formula, system, functional, distance from the sheet's mid-plane [Å], Bader charge of Au [e], Hirshfeld moment of Au [μB], net spin moment [μB], shortest Au-S distance [Å], shortest Au-Ti distance [Å]
one Au atom on a free-standing pristine TiS2 monolayer with the octahedral 1T structure, activated state for permeation through the membrane, r2SCAN+rVV10, 0.00, -0.05, 0.01, 1, 2.34, 2.51